Within r2SCAN, the (101̄0) face of Y-Ga-Al compound Y₆Ga₂Al in P6̄2m, No. 189 (t_film = 20.2 Å) is found to have a density of states within about 0.2 eV of the Fermi energy of 1.202 states/eV per atom.
The (112̄0) face of yttrium bismuth telluride Y₂BiTe in R3̄m, No. 166 (t_film = 8.7 Å) was studied in SG4, where its density of states within about 0.2 eV of the Fermi energy equals 0.623 states/eV per atom.
Within r2SCAN+rVV10, the Rh-Pd-Zn-Ga compound RhPdZnGa in P4mm, No. 99 is found to have a density of states within about 0.2 eV of the Fermi energy of 0.304 states/eV per atom and a mean Fermi velocity ⟨vF⟩ of 6.219 10⁵ m/s.
Within r2SCAN, a (110)-oriented film of Mn-Fe-Pd-Ni compound MnFe₂PdNi₂ (roughly 7 angstroms thick, using the ordered phase's crystallographic axes, outermost manganese atoms replaced by cobalt) is found to have a density of states within about 0.2 eV of the Fermi energy of 0.742 states/eV per atom, a degree of spin polarisation around EF of -61.96 % and a largest atomic spin magnetic moment of 3.578 μB.
Within optPBE-vdW, the (110) surface of Pt2Ni3Al5 in P4/mmm (4.2 Å film) is found to have a density of states within about 0.2 eV of the Fermi energy of 0.611 states/eV per atom.
The (100) face of In-Sn-Bi compound InSnBi in I4mm, No. 107 (t_film = 5.4 Å) was studied in HSE06 (remark: doubtful), where its density of states within about 0.2 eV of the Fermi energy equals 0.373 states/eV per atom.
Within HISS, a (0001)-oriented film of Ba-Pb compound BaPb₃ (around 14 angstroms thick, outermost lead swapped out for tin) (remark: doubtful) is found to have a density of states within about 0.2 eV of the Fermi energy of 0.407 states/eV per atom.
the calcium palladium gallium germanide CaPdGa₂Ge in I4mm, No. 107 was studied in r2SCAN+SOC, where its density of states within about 0.2 eV of the Fermi energy equals 0.293 states/eV per atom.
Within r2SCAN+SOC, the (001) surface of Ta2V2C3 in C2/m (10.0 Å film) is found to have a density of states within about 0.2 eV of the Fermi energy of 0.491 states/eV per atom.
Within HSE06, the (112̄0) face of Ti-Ag-Cu compound Ti₂AgCu₃ in P3m1, No. 156 (t_film = 5.4 Å) is found to have a density of states within about 0.2 eV of the Fermi energy of 0.559 states/eV per atom.
Within r2SCAN, the (101̄0) face of gold bismuth antimonide AuBi₂Sb in R3̄m, No. 166 (t_film = 6.2 Å) is found to have a density of states within about 0.2 eV of the Fermi energy of 0.320 states/eV per atom.
The (0001) face of Ni3Sn-type La₃Al (t_film = 8.1 Å) was studied in r2SCAN+SOC, where its density of states within about 0.2 eV of the Fermi energy equals 1.153 states/eV per atom.
the platinum nickel oxide PtNiO₂ in R3̄m, No. 166 was studied in r2SCAN (remark: not the ground state), where its density of states within about 0.2 eV of the Fermi energy equals 0.394 states/eV per atom, its mean Fermi velocity ⟨vF⟩ equals 4.603 10⁵ m/s, its degree of spin polarisation around EF equals 75.20 % and its largest atomic spin magnetic moment equals 1.143 μB.
Within r2SCAN, a (100)-oriented film of Fe-Ir compound Fe₃Ir₈ (≈8-Å-thick layer, film plane {510} in the underlying cubic frame) is found to have a density of states within about 0.2 eV of the Fermi energy of 0.887 states/eV per atom, a degree of spin polarisation around EF of 4.05 % and a largest atomic spin magnetic moment of 3.366 μB.
Within r2SCAN, the (100) face of Hf-Au compound Hf₂Au₃ in P4/nmm, No. 129 (t_film = 3.5 Å) is found to have a density of states within about 0.2 eV of the Fermi energy of 0.800 states/eV per atom.
Within HSE06, MnFeGa in I4mm is found to have a density of states within about 0.2 eV of the Fermi energy of 0.190 states/eV per atom, a degree of spin polarisation around EF of 58.51 % and a largest atomic spin magnetic moment of 3.507 μB.
Within r2SCAN, the Mn-Pd compound MnPd₄ in I4/m, No. 87 (remark: not the ground state) is found to have a density of states within about 0.2 eV of the Fermi energy of 0.769 states/eV per atom, a degree of spin polarisation around EF of -33.41 % and a largest atomic spin magnetic moment of 4.331 μB.
Within PBEsol, the (110) surface of Ta2WMo in P4mm (6.8 Å film) is found to have a density of states within about 0.2 eV of the Fermi energy of 1.027 states/eV per atom.
The (11-20) surface of TiNiAl2 in P3m1 (5.6 Å film) was studied in HISS, where its density of states within about 0.2 eV of the Fermi energy equals 0.432 states/eV per atom.
Within v2-sregTM, the (100) face of samarium ruthenium germanide SmRu₂Ge₂ in I4/mmm, No. 139 (t_film = 4.2 Å) is found to have a density of states within about 0.2 eV of the Fermi energy of 1.526 states/eV per atom, a degree of spin polarisation around EF of 59.09 % and a largest atomic spin magnetic moment of 5.281 μB.
the Rh-Cu compound Rh₅Cu in C2/m, No. 12 was studied in PBEsol, where its density of states within about 0.2 eV of the Fermi energy equals 1.573 states/eV per atom.
The (112̄0) face of Nb₄InC₂Se in P6̄m2, No. 187 (t_film = 6.5 Å) was studied in PBEsol, where its density of states within about 0.2 eV of the Fermi energy equals 0.679 states/eV per atom.
The (101̄0) face of La-Rh-Ni-Sn compound La₃Rh₂NiSn₃ in P6̄2m, No. 189 (t_film = 6.5 Å) was studied in PBEsol, where its density of states within about 0.2 eV of the Fermi energy equals 0.624 states/eV per atom.
The (100) face of Y-Zn-Al compound Y₂Zn₂Al in P4/mbm, No. 127 (t_film = 13.8 Å) was studied in BLYP, where its density of states within about 0.2 eV of the Fermi energy equals 0.968 states/eV per atom.
Within optPBE-vdW, the (11-20) surface of Fe2Co3Ni2 in R3m (4.9 Å film) is found to have a density of states within about 0.2 eV of the Fermi energy of 1.226 states/eV per atom, a degree of spin polarisation around EF of -68.99 % and a largest atomic spin magnetic moment of 2.942 μB.
A (110) film of SrCa4Mg (about 8 Å thick (on the ordered crystal's own axes)) was studied in HSE06, where its density of states within about 0.2 eV of the Fermi energy equals 0.861 states/eV per atom.
The (010) face of lanthanum tin antimonide La₃SnSb₂ in Immm, No. 71 (t_film = 9.7 Å) was studied in PBEsol, where its density of states within about 0.2 eV of the Fermi energy equals 0.752 states/eV per atom.
the Ba-Ca-Zn compound BaCaZn in I4mm, No. 107 was studied in PBEsol, where its density of states within about 0.2 eV of the Fermi energy equals 0.967 states/eV per atom, its mean Fermi velocity ⟨vF⟩ equals 3.696 10⁵ m/s, its Voigt–Reuss–Hill shear modulus equals 13.49 GPa, its Hill-averaged Young's modulus equals 33.14 GPa, its second-order elastic constant C11 equals 40.11 GPa and its second-order elastic constant C12 equals 11.05 GPa.
Within LDA, a free-standing 2D crystal of MoReS₃Se in P2/m, No. 10 (2 layers thick) is found to have a density of states within about 0.2 eV of the Fermi energy of 0.514 states/eV per atom.
Within r2SCAN, the (001) face of Rh-Pt-Pd compound RhPt₈Pd₂ in C2/m, No. 12 (t_film = 5.9 Å) is found to have a density of states within about 0.2 eV of the Fermi energy of 1.510 states/eV per atom.
V7Rh in I4/mmm was studied in HSE06, where its density of states within about 0.2 eV of the Fermi energy equals 0.651 states/eV per atom.
Within vdW-DF3-opt2, the Ba-Pt-Zn-In compound BaPtZnIn in R3m, No. 160 is found to have a density of states within about 0.2 eV of the Fermi energy of 0.508 states/eV per atom and a mean Fermi velocity ⟨vF⟩ of 4.691 10⁵ m/s.